DFT results

Task: estimate the DFT (r2SCAN) result for a neutral Hf vacancy (next to 3 Co) in Hf2CoNi2Si4 in P3m1 (36-atom cell, from the pure elements).
Answer: formation energy 3.13 eV

Task: estimate the r2SCAN+SOC result for MoPd5 in Cmmm.
Answer: volume 14.9 Å³/atom

Q: What does r2SCAN+SOC give for a neutral tellurium monovacancy (V_Te) (site 1 of 2) in Rh₂Te in P31m (27-atom cell, Rh-rich) (remark: doubtful: it includes the strain energy of another functional's geometry)?
A: The formation energy is 2.91 eV.

Task: estimate the DFT-PBEsol result for a tungsten dopant on a silicon site (W_Si) in ilmenite-type zinc metasilicate (1 in 8) (remark: doubtful: the result may have an error that comes from the set-up or the analysis).
Answer: largest spin moment on one atom 0.993 μB

Q: What does PET-OMat-S (machine-learned potential) give for the (110) face of Zr₃Ti₂Ag in P4/mmm (4.3 Å film)?
A: The surface energy is 1.26 J/m2.

Q: What does r2SCAN+rVV10 give for neutral copper in an interstitial position (Cuᵢ) in BaPbZr₂O₆ in Cm (30-atom cell, from the pure elements)?
A: The formation energy is 2.90 eV.

Task: estimate the PBEsol+DMFT result for MnCo₃Al₄ in P4/mmm.
Answer: largest lasting moment of a d shell in the paramagnet 2.248 μB and largest instantaneous moment of a d shell 2.763 μB

Task: estimate the DFT-PBEsol result for a (10-10) film of Mg3Y2Au4 (about 8 Å thick (on the ordered crystal's own axes)).
Answer: work function 3.33 eV